Computed values

Crystal, Symmetry, Method, Result
YNb2Ru5B2, Cmmm, DFT-r2SCAN, mean Bader basin volume (Y) 13.1 Å³; mean Bader basin volume (Nb) 12.9 Å³; mean Bader basin volume (Ru) 16.8 Å³; mean Bader basin volume (B) 7.9 Å³
ScRh3Si2, Imma, DFT-r2SCAN, mean Bader basin volume (Sc) 11.9 Å³; mean Bader basin volume (Rh) 18.8 Å³; mean Bader basin volume (Si) 11.4 Å³
Ba2RhPtN, P4/mmm, r2SCAN+rVV10, mean Bader basin volume (Ba) 24.7 Å³; mean Bader basin volume (Rh) 23.2 Å³; mean Bader basin volume (Pt) 34.2 Å³; mean Bader basin volume (N) 12.4 Å³
Cs2NaInF6, Fm-3m, DFT-r2SCAN, mean Bader basin volume (Cs) 31.6 Å³; mean Bader basin volume (Na) 8.4 Å³; mean Bader basin volume (In) 11.0 Å³; mean Bader basin volume (F) 15.5 Å³
Hf3PtAl3Si2, P-62m, DFT-r2SCAN, mean Bader basin volume (Hf) 14.7 Å³; mean Bader basin volume (Pt) 31.1 Å³; mean Bader basin volume (Al) 7.7 Å³; mean Bader basin volume (Si) 25.7 Å³
U2Fe12P7, P-6, DFT-r2SCAN, mean Bader basin volume (U) 17.6 Å³; mean Bader basin volume (Fe) 10.2 Å³; mean Bader basin volume (P) 13.9 Å³
C10H24CuN4O14, P-1, r2SCAN+rVV10, mean Bader basin volume (N) 12.8 Å³; mean Bader basin volume (H) 3.5 Å³; mean Bader basin volume (Cu) 9.5 Å³; mean Bader basin volume (C) 6.1 Å³; mean Bader basin volume (O) 16.9 Å³
Ag3PdF7, Cm, DFT-r2SCAN, mean Bader basin volume (Ag) 18.1 Å³; mean Bader basin volume (Pd) 10.8 Å³; mean Bader basin volume (F) 12.8 Å³
HfTiMoAl, F-43m, DFT-r2SCAN, mean Bader basin volume (Hf) 15.7 Å³; mean Bader basin volume (Ti) 11.3 Å³; mean Bader basin volume (Mo) 24.0 Å³; mean Bader basin volume (Al) 18.0 Å³
Fr2GeB4O9, C2, DFT-r2SCAN, mean Bader basin volume (Fr) 40.1 Å³; mean Bader basin volume (Ge) 7.7 Å³; mean Bader basin volume (B) 1.4 Å³; mean Bader basin volume (O) 15.9 Å³
Sr2Pb3SnSe6, C2/m, r2SCAN+rVV10, mean Bader basin volume (Sr) 19.2 Å³; mean Bader basin volume (Pb) 25.9 Å³; mean Bader basin volume (Sn) 24.5 Å³; mean Bader basin volume (Se) 35.0 Å³
orthorhombic samarium fluoride, -, DFT-r2SCAN, mean Bader basin volume (Sm) 14.0 Å³; mean Bader basin volume (F) 12.4 Å³
NpF3, P63/mmc, r2SCAN+U, mean Bader basin volume (Np) 17.3 Å³; mean Bader basin volume (F) 12.2 Å³
C6H2O2F4, P21/c, r2SCAN+rVV10, mean Bader basin volume (C) 7.7 Å³; mean Bader basin volume (H) 1.6 Å³; mean Bader basin volume (O) 15.9 Å³; mean Bader basin volume (F) 14.9 Å³
TlGa3I4, Cmmm, r2SCAN+rVV10, mean Bader basin volume (Tl) 32.0 Å³; mean Bader basin volume (Ga) 24.9 Å³; mean Bader basin volume (I) 45.9 Å³
CrTiCl6, C2/c, r2SCAN+U+rVV10, mean Bader basin volume (Cr) 9.1 Å³; mean Bader basin volume (Ti) 9.4 Å³; mean Bader basin volume (Cl) 28.0 Å³
La3IrPt2, C2/m, DFT-r2SCAN, mean Bader basin volume (La) 22.9 Å³; mean Bader basin volume (Ir) 29.3 Å³; mean Bader basin volume (Pt) 29.4 Å³
Tl4HfTe4, R-3, r2SCAN+rVV10, mean Bader basin volume (Tl) 30.0 Å³; mean Bader basin volume (Hf) 15.3 Å³; mean Bader basin volume (Te) 39.4 Å³
FeGeF4, C2/c, r2SCAN+U+rVV10, mean Bader basin volume (Fe) 10.2 Å³; mean Bader basin volume (Ge) 16.9 Å³; mean Bader basin volume (F) 14.0 Å³
Rb3Pb2SnCl9, P-3m1, r2SCAN+rVV10, mean Bader basin volume (Rb) 33.7 Å³; mean Bader basin volume (Pb) 22.8 Å³; mean Bader basin volume (Sn) 20.8 Å³; mean Bader basin volume (Cl) 37.2 Å³
Ti3RuCu2, P4/mmm, DFT-r2SCAN, mean Bader basin volume (Ti) 10.4 Å³; mean Bader basin volume (Ru) 20.3 Å³; mean Bader basin volume (Cu) 17.4 Å³
V2RhIr3, Cmmm, DFT-r2SCAN, mean Bader basin volume (V) 8.9 Å³; mean Bader basin volume (Rh) 13.8 Å³; mean Bader basin volume (Ir) 16.9 Å³
Rb2CrU2Se6, C2/m, r2SCAN+rVV10, mean Bader basin volume (Rb) 29.2 Å³; mean Bader basin volume (Cr) 11.7 Å³; mean Bader basin volume (U) 21.5 Å³; mean Bader basin volume (Se) 36.2 Å³
Sr3ZnPtO6, R-3c, DFT-r2SCAN, mean Bader basin volume (Sr) 16.0 Å³; mean Bader basin volume (Zn) 10.6 Å³; mean Bader basin volume (Pt) 11.8 Å³; mean Bader basin volume (O) 13.2 Å³